Calculated properties

Calculations on a surface Zn atom (bonded to 3 O, and to F of the adsorbate; 0.2 Å above the adsorbate-free surface's top heavy atom; one of 2 alike) beside reacted ClF3 (split into ClF2 (on O and Zn) and F (on Zn)) on clean wurtzite ZnO(10-10) (adsorbed at an areal density of 0.75/nm²) with r²SCAN on r²SCAN+rVV10 geometries (remark: other products may be lower) yield a Bader charge of Zn (ground state) of 1.38 e, a Bader charge of Zn (with the core hole, counting its charge) of 1.95 e and a range of the initial-state Zn 2p3/2 shifts over the like atoms (highest less lowest) of 0.12 eV. With r²SCAN+rVV10//rev-vdW-DF2, we obtain for the rhodium (100) surface with adsorbed OH (simulation cell of 1.16 nm² in the surface plane) a mean formation energy per adsorbate (0.9 per nm², against H2O(g) and H2(g)) of -0.45 eV, a mean formation energy per adsorbate (3.4 per nm², against H2O(g) and H2(g)) of -0.70 eV, a mean formation energy per adsorbate (6.9 per nm², against H2O(g) and H2(g)) of -0.69 eV, a mean formation energy per adsorbate (10.3 per nm², against H2O(g) and H2(g)) of -0.47 eV, a mean formation energy per adsorbate (12.0 per nm², against H2O(g) and H2(g)) of -0.39 eV and a mean formation energy per adsorbate (13.8 per nm², against H2O(g) and H2(g)) of -0.33 eV.